{"compound": "Fr₃NpF₇", "space_group": "Cm", "method": "DFT (r2SCAN)", "formation energy [eV per atom]": -3.45}